HSEsol predicts that monoclinic AgIn₁₇S₃₆Sb₆ [Pm] has a magnetic moment per atom of 0.00 μ_B/atom.

r²SCAN predicts that trigonal AgAs₂Cr₂S₄ [P-3m1] has a density ρ of 4.85 g/cc, an energy above the lowest-energy combination of other phases of 64 meV per atom, a cohesive energy of the solid of 3.62 eV atom⁻¹ and a density of states at the Fermi level of 0.28 per eV per atom.

r²SCAN gives the (11-1) face of monoclinic BiLaO₄ [P2/c] an ionization energy of 6.83 eV.

RPBE predicts that the (010) face of orthorhombic Au₂Hg₂Pd₅Sb [Cmmm] has an adsorption energy of atomic oxygen at the GGA-RPBE level of 2.61 eV, a DFT-RPBE OOH adsorption energy of 4.30 eV and a RPBE adsorption energy of O relative to that of OOH of -1.69 eV.

r2SCAN+rVV10 predicts that the (0001) face of rhombohedral S₄Te₂Ti₃ [R-3m] has an electron work function of 5.76 eV.

r2SCAN+rVV10 predicts that the (10-10) face of hexagonal Cl₃La₃O₆W [P6₃/m] has an ionization energy of 6.80 eV.

r²SCAN predicts that orthorhombic AlCoRuSi [Pmma] has a theoretical band-gap energy of 0.00 eV.

r2SCANh gives Sr32Ge8N31Cl [P1] an enthalpy of formation of -0.75 eV atom⁻¹.